freestanding Hf0.5Zr0.5O2 membrane with (100) faces and 8 cation layers, derived from the tetragonal P42/nmc polymorph, alternating Hf/Zr planes, 2 F substituting for each of 1 O per 37 Å² per side, indexed to a 3.6 × 3.6 × 5.2 Å cell / r2SCAN+rVV10 (remark: not checked against measurements; it may have no barrier to the lower form; rough, as the bare film leaves this phase; only metastable) / formation energy of the F-substituted slab from the clean slab and HF with loss of H2O, per O replaced by 2 F (negative if favourable) -2.553 eV
vacuum-separated HfO2 (001) slab containing 6 cation planes and constructed from the non-centrosymmetric orthorhombic structure (space group Pca2_1), polar axis c, with 1 × (3 O replaced by 2 N) on each face per 26 Å² cell, faces named by its polarization as cut / PBEsol on r2SCAN+rVV10 geometries (remark: not checked against measurements; the film left that phase as it relaxed, and what it became depends on the search; rough, as the bare film leaves this phase) / ΔE per 3 O → 2 N substitution (vs. bare film, NH3 in, H2O out, negative if favorable) 5.149 eV
vacuum-separated ZrO2 (001) slab containing 6 cation planes and constructed from the non-centrosymmetric orthorhombic structure (space group Pca2_1), polar axis [001], 1 H2O added to each side of the 27 Å² surface cell, positive and negative refer to the as-cut polarization / r2SCAN+rVV10 (remark: this method missed its lab check; the film left that phase as it relaxed, and what it became depends on the search; rough, as the bare film leaves this phase) / binding energy per adsorbed H2O relative to the pristine film (negative for favorable binding) -2.047 eV